DFT results

Calculations on a C atom (in a molecule with no bond to the surface; bonded to 2 H, N and C; one of 2 alike) of intact adsorbed SiMe3(NEt2) on amorphous SiO2 with 4.1 OH groups/nm² (adsorbate coverage of 0.69 per nm²) with r2SCAN on r2SCAN+rVV10 geometries (remark: one small patch, and a learned potential made the glass; the surface is metastable, as it has a lower form; at best metastable, as a reacted form is lower) yield a ground-state Bader charge of C of 0.38 e, a QTAIM charge of C in the presence of the core hole, including the hole's charge of -0.77 e, a Bader electron gain ΔN of the adsorbate in response to core ionization (overestimates the transferred charge) of 0.06 and a full span of initial-state C 1s XPS shifts within the set of like atoms (highest − lowest) of 0.22 eV.